crystal; symmetry; system; theory; a-axis lattice constant [Å]; lattice parameter b [Å]; cell length c [Å]; ⟨d⟩ from the doped site to its 5 NNs [Å]; relative variation of the volume per atom [%]
MgNiSi3; C2/m; Cu substituting for Ni, 1 in 10; PBEsol; 3.749; 21.32; 3.809; 2.306; 0.317